Simulation summary

According to r2SCAN meta-GGA, bismuth vanadate (BiVO4) [C2, No. 5] has a max. EO coefficient rij of 12.7 pm/V, a largest EO figure of merit n³r of 117 pm/V and a maximum electro-optic figure of merit n³r/ε (ε along the field) of 7.43 pm/V.
At the r²SCAN and r²SCAN+rVV10 level, SrZnSnSe4 [Ama2, No. 40] shows a max. EO coefficient rij of 5.24 pm/V, a largest EO figure of merit n³r of 79.1 pm/V and a maximum electro-optic figure of merit n³r/ε (ε along the field) of 8.68 pm/V.
At the r2SCAN meta-GGA level, Li2ZnGeO4 [Pmn21] shows a max. EO coefficient rij of 1.42 pm/V, a largest EO figure of merit n³r of 7.92 pm/V and a maximum electro-optic figure of merit n³r/ε (ε along the field) of 1.12 pm/V.
At the r2SCAN meta-GGA level, IrSi3As2 [P1, No. 1] shows a max. EO coefficient rij of 4.09 pm/V, a largest EO figure of merit n³r of 311 pm/V and a maximum electro-optic figure of merit n³r/ε (ε along the field) of 14.5 pm/V.